Simulation summary

Calculations on a Ga atom (bonded to 4 O at 1.81 to 1.89 Å) in amorphous mixed oxide of indium, gallium and zinc in the atomic proportions 3:2:1 (melt-quench model no. 8, without defects) with r2SCAN meta-GGA (remark: such values missed their lab check; a learned potential made the glass) yield a ⁷¹Ga C_Q of 14.3 MHz and an EFG tensor asymmetry of 0.89.